Computed values

r2SCAN+U predicts that Lu2NiMnO6 (space group #14) has an enthalpy of formation of -2.84 eV atom⁻¹.
r²SCAN gives CaCu4Ag (space group #65) an enthalpy of formation of -0.11 eV atom⁻¹.
r²SCAN gives Zr8C2O (space group #12) an enthalpy of formation of -0.90 eV atom⁻¹.
r2SCAN+rVV10 predicts that SrAg5In7 (space group #44) has an enthalpy of formation of -0.20 eV atom⁻¹.